DFT results

1. NiTi₂(PO₄)₃ (space group R-3c, #167): r²SCAN+U shear elastic modulus 64 GPa, elastic modulus 167 GPa
2. La₂SnSi₂ (space group P4/mbm, #127): r²SCAN+rVV10 shear elastic modulus 31 GPa, elastic modulus 81 GPa
3. SrCaZn3 (space group Cmcm): r²SCAN+rVV10 shear elastic modulus 16 GPa, elastic modulus 42 GPa
4. Ca5In2As6 (space group Pbam): r²SCAN+rVV10 shear elastic modulus 34 GPa, elastic modulus 85 GPa
5. Ti₅Te₄ (space group I4/m, #87): DFT (PBEsol) shear elastic modulus 45 GPa, elastic modulus 113 GPa
6. Mn₃Sn₂Ge (space group P6/mmm, #191): r2SCAN meta-GGA shear elastic modulus 64 GPa, elastic modulus 157 GPa
7. ZrTi₂N (space group Cmmm, #65): r2SCAN meta-GGA shear elastic modulus 96 GPa, elastic modulus 237 GPa
8. CsPN₂ (space group C2/c, #15): r2SCAN meta-GGA shear elastic modulus 19 GPa, elastic modulus 49 GPa
9. Sc5TeSe5 (space group C2/m): r2SCAN meta-GGA shear elastic modulus 44 GPa, elastic modulus 109 GPa
10. ScAl₇N₈ (space group Cm, #8): r2SCAN meta-GGA shear elastic modulus 109 GPa, elastic modulus 276 GPa
11. SrZnV₂O₇ (space group P2₁/c, #14): r²SCAN+U shear elastic modulus 25 GPa, elastic modulus 65 GPa
12. Ho₂Hg₃Pb₃ (space group Pmmm, #47): r2SCAN meta-GGA shear elastic modulus 17 GPa, elastic modulus 48 GPa
13. Ba4InTaO8 (space group Cmmm): r2SCAN meta-GGA shear elastic modulus 53 GPa, elastic modulus 137 GPa
14. CaCo₂O₄ (space group Pmmn, #59): r²SCAN+U shear elastic modulus 79 GPa, elastic modulus 204 GPa
15. Cu₂ZnSiSe₃S (space group P1, #1): r²SCAN+rVV10 shear elastic modulus 33 GPa, elastic modulus 87 GPa
16. chalcopyrite silver thiogallate (space group I-42d, #122): r2SCAN meta-GGA shear elastic modulus 20 GPa, elastic modulus 55 GPa [measured: shear modulus = 19 GPa, Young's modulus = 52 GPa]
17. Li₂Sn₂S₃ (space group C2/m, #12): r²SCAN+rVV10 shear elastic modulus 21 GPa, elastic modulus 52 GPa
18. Li₃ScO₃ (space group R-3, #148): r2SCAN meta-GGA shear elastic modulus 78 GPa, elastic modulus 189 GPa
19. Mg3NiO4 (space group Pm-3m): r²SCAN+U shear elastic modulus 129 GPa, elastic modulus 310 GPa
20. O3-NaTiO2 (space group R-3m): r2SCAN meta-GGA shear elastic modulus 84 GPa, elastic modulus 209 GPa
21. FeGaAl (space group I4mm, #107): r2SCAN meta-GGA shear elastic modulus 98 GPa, elastic modulus 231 GPa
22. barium tetrafluoroborate (space group C2/m, #12): r2SCAN meta-GGA shear elastic modulus 15 GPa, elastic modulus 41 GPa
23. Tl2MgCl4 (space group I4/mmm): r2SCAN meta-GGA shear elastic modulus 8 GPa, elastic modulus 21 GPa
24. Mg₃In₂Se₆ (space group R3, #146): r2SCAN meta-GGA shear elastic modulus 15 GPa, elastic modulus 40 GPa